Simulation summary

When Ag<sub>3</sub>Tl<sub>2</sub>BiO<sub>6</sub> in C2/m (+0.8% biaxial strain parallel to (100)) is calculated with mBJ, the computed VBM–CBM gap is 1.79 eV.